First-principles data

With LDA, we obtain for rhombohedral CuBiO3 [R-3c] (at 6 GPa) an atomic volume of 12 Å3/atom.